First-principles data

[r²SCAN] amorphous In-Zn oxide (In:Zn = 2:1), O atom (bonded to 2 In and 2 Zn; 3.17 Å from the defect) at interstitial H (charge -1; as a hydroxyl; nearest metals Zn at 2.4 Å, Zn at 2.5 Å, In at 2.7 Å, In at 2.8 Å and In at 3.0 Å) (remark: not checked against measurements; a learned potential made the glass; metals trap two of the electrons, and in HSE06 such forms are almost never as stable as charge +1; includes a lasting rearrangement of the glass; without the cell's charged background, about 0.2 eV higher per unit of positive charge; with the core hole its sign may differ): initial-state O 1s binding-energy shift (relative to its element's mean in the defect-free film) = -0.28 eV, initial-state O 1s binding-energy shift (relative to the same atom without the defect) = -0.41 eV
[r²SCAN] In-Ga-Zn oxide (amorphous, 1:2:1 metal atomic ratio), O atom (bonded to 2 Ga and 1 Zn; 2.70 Å from the defect) at an O vacancy holding one H (charge +1; as H on metal; the missing O was bonded to 1 In and 2 Zn; nearest metals Zn at 1.9 Å, In at 1.9 Å, Zn at 1.9 Å, Ga at 3.5 Å and Ga at 3.7 Å) (remark: not checked against measurements; a learned potential made the glass; includes a lasting rearrangement of the glass; without the cell's charged background, about 0.2 eV higher per unit of positive charge; with the core hole its sign may differ): initial-state O 1s binding-energy shift (relative to its element's mean in the defect-free film) = 0.81 eV, initial-state O 1s binding-energy shift (relative to the same atom without the defect) = 0.09 eV
[r²SCAN] amorphous indium-gallium oxide (1:5 In:Ga), O atom (bonded to 1 In and 2 Ga; 3.77 Å from the defect) at interstitial H (charge -1; as a hydroxyl; nearest metals Ga at 2.4 Å, Ga at 2.7 Å, In at 2.7 Å, Ga at 2.8 Å and In at 3.2 Å) (remark: not checked against measurements; a learned potential made the glass; it may ionize in a larger cell; metals trap two of the electrons, and in HSE06 such forms are almost never as stable as charge +1; without the cell's charged background, about 0.2 eV higher per unit of positive charge; with the core hole its sign may differ): initial-state O 1s binding-energy shift (relative to its element's mean in the defect-free film) = -0.23 eV, initial-state O 1s binding-energy shift (relative to the same atom without the defect) = -0.05 eV
[r²SCAN] amorphous In-Zn oxide (In:Zn = 1:2), O atom (neighbours Zn at 1.90 Å (which has 5 O), Zn at 1.99 Å (5 O), In at 2.12 Å (6 O), In at 2.27 Å (5 O)), defect-free, quenched sample 7 (remark: not checked against measurements; a learned potential made the glass): initial-state O 1s binding-energy shift (relative to its element's mean in the defect-free film) = -0.09 eV
[r²SCAN] amorphous Ga-Zn oxide (Ga:Zn = 2:1), O atom (bonded to 2 Ga and 1 Zn; 2.72 Å from the defect) at interstitial H (charge +1; as a hydroxyl; nearest metals Ga at 2.5 Å, Ga at 2.6 Å, Ga at 2.7 Å, Zn at 2.9 Å and Ga at 2.9 Å) (remark: not checked against measurements; a learned potential made the glass; includes a lasting rearrangement of the glass; without the cell's charged background, about 0.2 eV higher per unit of positive charge; with the core hole its sign may differ): initial-state O 1s binding-energy shift (relative to its element's mean in the defect-free film) = 0.01 eV, initial-state O 1s binding-energy shift (relative to the same atom without the defect) = 0.11 eV
[r²SCAN] amorphous In-Ga oxide (In:Ga = 2:1), O atom (bonded to 2 In and 1 Ga; to 3 In and 1 Ga without the defect; 1.74 Å from the defect) at interstitial H (charge +1; as a hydroxyl; nearest metals Ga at 2.2 Å, Ga at 2.5 Å, In at 2.7 Å, In at 2.8 Å and Ga at 2.8 Å) (remark: not checked against measurements; a learned potential made the glass; without the cell's charged background, about 0.2 eV higher per unit of positive charge; with the core hole its sign may differ): initial-state O 1s binding-energy shift (relative to its element's mean in the defect-free film) = 0.05 eV, initial-state O 1s binding-energy shift (relative to the same atom without the defect) = 0.15 eV
[r²SCAN] In-Ga-Zn oxide (amorphous, 2:3:1 metal atomic ratio), O atom (bonded to 1 In and 2 Ga; 3.28 Å from the defect) at an O vacancy (charge 0; the missing O was bonded to 1 In and 2 Ga; nearest metals Ga at 1.6 Å, In at 1.7 Å, Ga at 2.8 Å, Ga at 3.2 Å and Ga at 3.6 Å) (remark: not checked against measurements; a learned potential made the glass; includes a lasting rearrangement of the glass; with the core hole its sign may differ): initial-state O 1s binding-energy shift (relative to its element's mean in the defect-free film) = 0.41 eV, initial-state O 1s binding-energy shift (relative to the same atom without the defect) = 0.44 eV
[r²SCAN] In-Ga-Zn oxide (amorphous, 1:4:1 metal atomic ratio), O atom (bonded to 1 In and 2 Ga; 3.78 Å from the defect) at an O vacancy (charge 0; the missing O was bonded to 3 Ga; nearest metals Ga at 1.5 Å, Ga at 1.6 Å, Ga at 2.6 Å, Ga at 3.5 Å and Zn at 3.5 Å) (remark: not checked against measurements; a learned potential made the glass; with the core hole its sign may differ): initial-state O 1s binding-energy shift (relative to its element's mean in the defect-free film) = 0.32 eV, initial-state O 1s binding-energy shift (relative to the same atom without the defect) = 0.32 eV
[r²SCAN] In-Ga-Zn oxide (amorphous, 4:1:1 metal atomic ratio), O atom (bonded to 2 In and 1 Zn; 3.72 Å from the defect) at an O vacancy holding one H (charge +1; as H on metal; the missing O was bonded to 4 In; nearest metals In at 2.1 Å, In at 2.3 Å, In at 2.5 Å, In at 2.6 Å and Ga at 3.3 Å) (remark: not checked against measurements; a learned potential made the glass; without the cell's charged background, about 0.2 eV higher per unit of positive charge; with the core hole its sign may differ): initial-state O 1s binding-energy shift (relative to its element's mean in the defect-free film) = -0.11 eV, initial-state O 1s binding-energy shift (relative to the same atom without the defect) = 0.22 eV
[r²SCAN] amorphous In-Ga oxide (In:Ga = 1:1), O atom (bonded to 2 Ga; 3.19 Å from the defect) at interstitial H (charge -1; as a hydroxyl; nearest metals Ga at 2.6 Å, In at 2.6 Å, In at 2.6 Å, Ga at 3.1 Å and In at 3.2 Å) (remark: not checked against measurements; a learned potential made the glass; it may ionize in a larger cell; metals trap two of the electrons, and in HSE06 such forms are almost never as stable as charge +1; includes a lasting rearrangement of the glass; without the cell's charged background, about 0.2 eV higher per unit of positive charge; with the core hole its sign may differ): initial-state O 1s binding-energy shift (relative to its element's mean in the defect-free film) = -0.97 eV, initial-state O 1s binding-energy shift (relative to the same atom without the defect) = -0.28 eV
[r²SCAN] amorphous indium-zinc oxide (5:1 In:Zn), O atom (bonded to 3 In and 1 Zn; 3.01 Å from the defect) at an O vacancy holding two H (charge 0; as two H on metals; the missing O was bonded to 3 In; nearest metals In at 1.8 Å, In at 2.3 Å, In at 2.4 Å, In at 3.1 Å and In at 3.3 Å) (remark: not checked against measurements; a learned potential made the glass; with the core hole its sign may differ): initial-state O 1s binding-energy shift (relative to its element's mean in the defect-free film) = 0.35 eV, initial-state O 1s binding-energy shift (relative to the same atom without the defect) = 0.32 eV
[r²SCAN] amorphous gallium-zinc oxide (5:1 Ga:Zn), O atom (neighbours Ga at 1.89 Å (which has 4 O), Ga at 1.92 Å (4 O), Ga at 1.97 Å (6 O), Zn at 2.07 Å (6 O)), pristine, quenched model 3 (remark: not checked against measurements; a learned potential made the glass): initial-state O 1s binding-energy shift (relative to its element's mean in the defect-free film) = 0.45 eV